Hg2TeSe (P-4m2) | HSE06 hybrid DFT | energy of mixing ΔE_mix (reference states: HgTe and HgSe, both in space group F-43m): 12.13 meV/atom